First-principles data

Formula & Space group & System & Functional & Result \\
\hline
V$_2$CuGa & P2$_1$/m, No. 11 & (001) slab, 8.3 Å film & r²SCAN & N(E) within ~0.2 eV of E$_F$ 0.797 states/eV per atom \\
NbCu2 & P6/mmm & - & HSE & N(E) within ~0.2 eV of E$_F$ 0.216 states/eV per atom; Fermi-surface average of v$_F$ 6.560 10⁵ m/s \\
ScTeSe4 & C2/m & - & HSE12s+SOC & N(E) within ~0.2 eV of E$_F$ 0.381 states/eV per atom \\
ZrNb2C2 & - & (100) film, about 10 Å thick (on the ordered crystal's own axes) & HSE & N(E) within ~0.2 eV of E$_F$ 0.295 states/eV per atom \\